Calculated properties

## α-Al₂O₃ (#167), complex of an O interstitial and Cl incorporated on the O sublattice, charge 0, spin 1/2, about C1 symmetry, nucleus: Al with 7 O at 1.86 to 2.17 Å, 1.86 Å from the atom with the most spin
r2SCAN on HSE06 geometries results
remark: this charge is never the stable one; the isotropic part lacks core polarization
isotropic ²⁷Al hyperfine coupling a: -27.8 MHz
axial ²⁷Al hyperfine coupling b (A∥ = a + 2b): 0.70 MHz

## wurtzite AlN (P63mc), Sb on N's site, charge +1, spin 1/2, about C3v symmetry, nucleus: Al with 4 N at 1.88 to 1.90 Å, 3.56 Å from the atom with the most spin, mean of 6 alike
PBEsol on HSE06 geometries results
remark: the isotropic part lacks core polarization
isotropic ²⁷Al hyperfine coupling a: -2.09 MHz
axial ²⁷Al hyperfine coupling b (A∥ = a + 2b): 0.26 MHz

## sinoite (Si₂N₂O), complex of Al incorporated on the Si sublattice and Al incorporated on the Si sublattice, charge -1, spin 1/2, about C1 symmetry, nucleus: Al with 1 O at 1.70 Å and 3 N at 1.81 to 1.88 Å, part of the defect, 1.88 Å from the atom with the most spin
DD-PBE0 on HSE06 geometries results
remark: the isotropic part lacks core polarization
isotropic ²⁷Al hyperfine coupling a: -24.5 MHz
axial ²⁷Al hyperfine coupling b (A∥ = a + 2b): 0.78 MHz